## clean Ir(111), surface Ir atom (bonded to 9 Ir, and to 2 C of the adsorbate; 0.2 Å above the adsorbate-free surface's top heavy atom; one of 2 alike) beside the adsorbed product of the step RuCp2 → Ru(C5H5)* + C5H5*, coverage 0.98 per nm²
RPBE ΔSCF on r2SCAN+rVV10 geometries results
remark: its lab check passed, but had no case like this; the product may have lower forms
core-level Ir 4f7/2 binding energy (from the Fermi level, calibrated to one measured line): 60.66 eV
core-level Ir 4f7/2 binding-energy shift (relative to the substrate's own line): -0.15 eV